intralayer interstitial Mo in free-standing monolayer MoSe2 (2H phase) by r2SCAN+rVV10 (remark: the same atoms are lower as another defect; such values missed their lab check) → transition level above valence band (-1/-2) 2.17 eV, transition level below conduction band (-1/-2) -0.60 eV, transition level relative to the vacuum level (-1/-2) -3.41 eV